Calculations on Au3BiO6 [R3m, #160] with r²SCAN yield a magnetic moment per atom of 0.00 μB per atom.

Calculations on CaMgO8W2 [P-4n2, #118] with PBE0 yield a magnetic moment per atom of 0.00 μB per atom.

With HSE06, we obtain for Bi2ThO4Te [P4/mmm] a magnetic moment per atom of 0.00 μB per atom.

With r²SCAN+rVV10, we obtain for Al12Ga2MoSb16Zn [I-42m, #121] (remark: the magnetic order is undecided) a magnetic moment per atom of 0.06 μB per atom.